crystal  symmetry  method  result
monoclinic Hf2RhAu6  C2/m, No. 12  r²SCAN  d_NN(Hf–Rh) 2.72 Å; shortest Au–Au distance 2.78 Å; d_NN(Hf–Au) 2.83 Å
triclinic CuP4O11  P-1, No. 2  r2SCAN+U  d_NN(P–O) 1.45 Å; d_NN(Cu–O) 1.94 Å
C16H15FO4  P-1  r2SCAN+rVV10  d_NN(C–H) 1.08 Å; d_NN(C–O) 1.21 Å; d_NN(C–F) 1.35 Å; shortest C–C distance 1.36 Å
UNpGa  P-1  r²SCAN  d_NN(U–Np) 2.52 Å; shortest Ga–Ga distance 3.03 Å
CsYCu2P2  P-3m1  r²SCAN  d_NN(Cu–P) 2.32 Å; d_NN(Y–P) 2.93 Å; d_NN(Cs–Cu) 3.66 Å
orthorhombic Pd6PtAu5  Immm, No. 71  r²SCAN  d_NN(Pd–Pt) 2.79 Å; d_NN(Pd–Au) 2.80 Å
trigonal Y3Bi2As  P-3m1, No. 164  r2SCAN+rVV10  d_NN(Y–As) 2.95 Å; d_NN(Y–Bi) 3.11 Å
monoclinic Ca5Co2Sc2O12  C2, No. 5  r2SCAN+U  d_NN(Co–O) 1.86 Å; d_NN(Sc–O) 2.05 Å; d_NN(Ca–O) 2.32 Å